formula & space group & theory & formation energy [eV/atom] \\
\hline
Sc₃Ir₂Hg₃ & P-62m, No. 189 & GGA-PBEsol & -0.64 \\